r2SCAN predicts that Pt4Ni5(110) (C2/m, #12) (t_film = 6.7 Å) has a density of states within about 0.2 eV of the Fermi level of 0.769 states/eV per atom, a spin polarisation near the Fermi level of -63.21 % and a largest spin moment on one atom of 1.092 μB.
r2SCAN gives a neutral Te vacancy (V_Te) (3-fold site) in a sheet of Sb2Te5 (periodic cell with 35 atoms) (remark: doubtful) an ionization energy of 4.85 eV.
HSE06 predicts that Ti2Ir13Rh (Amm2, #38) (dopants far apart) has a density of states within about 0.4 eV of the Fermi level of 0.549 states/eV per atom.
PBEsol gives SnS(010) (P2_12_12_1, #19) (t_film = 14.8 Å) an ionization energy of 4.85 eV. Experiment gives SnS (Pnma) an ionisation energy of 4.71 eV (single crystal, 300 K, XPS).
HSE06 gives a (110)-oriented film of EuIn4 (~9 Å thick, outermost In replaced by Sn) a calculated band gap of 0.00 eV.
PET-OMAD-S (machine-learned potential) gives a neutral C interstitial in TiIrGe (Pnma) (24-atom cell, from the pure elements) a formation energy of 1.54 eV.
r2SCAN gives a neutral O interstitial defect (O_i) in MnPt7 (I4/mmm, #139) (periodic cell with 32 atoms) a largest shift of a host atom of 0.291 Å.
PBEsol gives the neutral Ga self-interstitial (Ga_i) in SrAg2InGa (Imm2, #44) (supercell size: 25 atoms, reference: pure elements) a formation energy of 0.81 eV.
HSE06 predicts that In on the Ni site (In_Ni) in NiWO4 (P2/c, #13) (substituted fraction x = 1/4) (remark: not the ground state; doubtful: it includes the strain energy of another functional's geometry) has a substitution energy of 1.14 eV.
HSE12s gives a (10-10)-oriented film of BaCu2Al (ca. 7 Å thick, in the ordered crystal's own setting, outermost Cu sites occupied by Co) a calculated band gap of 0.00 eV.
TM gives Ti3Mo3Al2(10-10) (R32, #155) (t_film = 10.2 Å) a work function of 4.02 eV.
rVV10 gives Mg3Rh3Bi (R-3m, #166) a density of states within about 0.4 eV of the Fermi level of 0.433 states/eV per atom.
r2SCAN predicts that BaCdS2(001) (Pnma, #62) (t_film = 13.8 Å) has an ionization energy of 6.07 eV.
r2SCAN gives a neutral Si vacancy (V_Si) (next to 3 Cu and 3 Ni) in Ca2Ni3CuSi2 (P3m1, #156) (periodic cell with 32 atoms) a mean outward shift of the defect site's first shell of neighbours of -0.022 Å and a largest shift of a host atom of 0.057 Å.
HSE06 gives Zn2Pt16Si9 (Cm, #8) (pair arrangement: intermediate) a density of states within about 0.4 eV of the Fermi level of 0.186 states/eV per atom.
r2SCAN predicts that Y3RuAl3Sn2(10-10) (P-62m, #189) (t_film = 18.6 Å) has a density of states within about 0.2 eV of the Fermi level of 0.405 states/eV per atom.
HISS predicts that CaF2(311) (Fm-3m, #225) (t_film = 16.3 Å) has an ionization energy of 9.68 eV. Measurements on CaF2 (Fm-3m) find an ionisation energy of 11.96 eV (printed as work function, Fermi energy plus half the gap).
HSE06 predicts that NbMo4 (I4/m, #87) has a density of states within about 0.2 eV of the Fermi level of 0.404 states/eV per atom.
r2SCAN+rVV10 gives Hg on the Tl site (Hg_Tl) in Tl3TaS3Se (R3m, #160) (substituted fraction x = 1/12) a calculated widest gap near the Fermi level of 1.291 eV and a calculated gap between filled and empty levels of 0.296 eV.
HSE06 gives Hf2Rh2Au(101) (P4/mbm, #127) (t_film = 10.3 Å) a work function of 3.66 eV.
HSE06 gives a neutral O vacancy (V_O) (next to 3 Cr and 1 Mn) in Mn2Cr3FeO8 (R-3m, #166) (periodic cell with 28 atoms) (remark: doubtful) a calculated widest gap near the Fermi level of 1.419 eV.
r2SCAN+SOC predicts that a neutral W-on-Hf antisite defect (W_Hf) in HfWC (P31m, #157) (periodic cell with 27 atoms) has a density of states within about 0.4 eV of the Fermi level of 0.360 states/eV per atom.
r2SCAN predicts that a neutral Ag vacancy (V_Ag) (site 1 of 2) in CsRbAg2HfSe4 (P2, #3) (supercell size: 36 atoms, reference: pure elements) has a formation energy of 1.32 eV.
r2SCAN predicts that Mo on the vanadium site (Mo_V) in A15 V3Pd (Pm-3n, #223) (8.33% Mo-doped) has a density of states within about 0.4 eV of the Fermi level of 1.245 states/eV per atom.
PET-MAD-S 1.6 (machine-learned potential) gives Ta2NbWC3 (R3m) a volume of 12.0 Å³/atom.
r2SCAN+SOC gives Nb5Mo(110) (P4/mmm, #123) (t_film = 9.2 Å) a density of states within about 0.2 eV of the Fermi level of 1.096 states/eV per atom.
GAM gives ordered ZnLuAl0.5Ga0.5SeTe3 (P1, #1) a volume of 35.3 Å³/atom.
HSE06 gives a neutral Te vacancy (site 3 of 6) in Mg3Cd2HgTe6 (Cm) (36-atom cell) a calculated widest gap near the Fermi level of 1.716 eV and a calculated gap between filled and empty levels of 1.716 eV.
HSE06 gives NiAuIn4(101) (P4/mmm, #123) (t_film = 3.7 Å) a density of states within about 0.2 eV of the Fermi level of 0.520 states/eV per atom.
r2SCAN predicts that the (010) surface of YWN3 (Pmc21) (17.7 Å film) has a surface energy of 1.09 J/m2.
LAK gives LiSn3BiTe5 (R3m, #160) a calculated smallest direct gap of 0.506 eV.
r2SCAN gives Se on the Te site (Se_Te) (next to 2 Cd and 2 Hg) in ordered Cd0.75Hg0.25Te (P-4m2, #115) (6.25% Se-doped) a lattice constant a of 4.629 Å, a lattice constant c of 13.04 Å, a mean distance from the doped site to its 4 nearest neighbours of 2.710 Å and a change in volume per atom of -1.136 %.